{"compound": "Ti3AlC(001)/m-HfO2(001)/Ti3AlC(001) MIM structure", "system": "Al atom (bonded to 12 Ti at 2.82 to 3.06 Å; 4.1 Å into the electrode from the electrode's outer plane) in a stack", "method": "r²SCAN ΔSCF", "remark": "atoms' shifts narrowly missed their lab check; one small model of the interface; the stack's own moments are left out", "binding energy of the aluminum 2p core level from the Fermi energy, calibrated using one experimental line [eV]": 72.14}
{"compound": "a-Al2O3 between two TiN(001) contacts (5.2 extra O/nm²)", "system": "Al atom (bonded to 4 O at 1.76 to 1.87 Å; bonded to the added O; 3.2 Å into the amorphous Al2O3 from the electrode's outer plane) at interstitial O (2.1 Å into the amorphous Al2O3 from the electrode's outer plane) in a stack", "method": "r²SCAN ΔSCF", "remark": "atoms' shifts narrowly missed their lab check; one small model of the interface; the stack has a lower, rebuilt form; includes a wider rearrangement of the stack; atoms move off their sites; the oxide's binding energies are probably too high", "binding energy of the aluminum 2p core level from the Fermi energy, calibrated using one experimental line [eV]": 74.65}